Computed values

a free-standing (210) film of 3 cation layers cut from antipolar orthorhombic (Pbca) ZrO2, indexed on a 10.1 × 5.3 × 5.1 Å cell, bare by one-shot HSE06 on r²SCAN+rVV10 orbitals and geometries (remark: not checked against measurements; it may have no barrier to the lower form; only metastable; the k-mesh can miss a band edge) => electron affinity χ referenced to the bulk CBM on the side with the higher vacuum level 1.45 eV, electron affinity E_vac − EC (bulk EC, lower of the two faces' vacuum levels) 1.19 eV
free-standing TiO2 in the rutile structure (P42/mnm, (101) slab, thickness = 6 cation layers), 2×1 in-plane cell, uptake of 5 HF per face per 50 Å² by one-shot HSE06 on r²SCAN+rVV10 orbitals and geometries (remark: not checked against measurements; some molecules are loosely bound and turn easily; sensitive to the arrangement of H; one-shot gaps come out too wide in this compound; the k-mesh can miss a band edge) => electron affinity referenced to the mean vacuum level of the two surfaces 4.40 eV, calculated Eg (counting any surface states) 3.99 eV
freestanding (001)-oriented HfO2 thin film 6 cation layers thick, cut from the ferroelectric orthorhombic Pca2_1 phase, P along c, 1 F⁻ adsorbed on the P+ surface and 1 F substituting for O on the P− surface per 26 Å² by r²SCAN+rVV10 (remark: not checked against measurements; the k-mesh can miss a band edge) => χ (bulk CBM, P⁺ surface) 1.78 eV, electron affinity from the bulk CBM at the negative polar surface 2.75 eV
M-phase (P21/c) Hf0.5Zr0.5O2 (010) film with 6 layers of metal ions and vacuum on both sides, alternating Hf and Zr planes, 1×2 supercell, clean surfaces by r²SCAN+rVV10 (remark: not checked against measurements; the k-mesh can miss a band edge) => χ (bulk CBM, two-surface average) 3.90 eV
a free-standing (110) film of 8 cation layers cut from cubic (fluorite, Fm-3m) CeO2, with 4 H2O taken up on each face per 42 Å² cell by one-shot HSE06 on r²SCAN+rVV10 orbitals and geometries (remark: not checked against measurements; sensitive to the arrangement of H; one-shot gaps come out too wide in this compound; the k-mesh can miss a band edge) => χ (bulk CBM, two-surface average) 2.77 eV
a free-standing (101) film of 4 cation layers cut from rutile (P42/mnm) GeO2, bare by one-shot HSE06 on r²SCAN+rVV10 orbitals and geometries (remark: not checked against measurements; the k-mesh can miss a band edge) => χ (bulk CBM, two-surface average) 4.97 eV
a free-standing (001) film of 5 cation layers cut from rutile (P42/mnm) SnO2, bare by one-shot HSE06 on r²SCAN+rVV10 orbitals and geometries (remark: not checked against measurements; a one-shot gap may be too wide; the k-mesh can miss a band edge) => electron affinity referenced to the mean vacuum level of the two surfaces 5.35 eV, calculated Eg (counting any surface states) 2.23 eV
free-standing α-Ga2O3(11-20) thin film (corundum, R-3c, 3 cation layers), clean slab, indexed to a 5.0 × 5.0 × 13.4 Å bulk cell by r²SCAN+rVV10 (remark: not checked against measurements; it may have no barrier to the lower form; only metastable; the k-mesh can miss a band edge) => χ (bulk CBM, two-surface average) 5.19 eV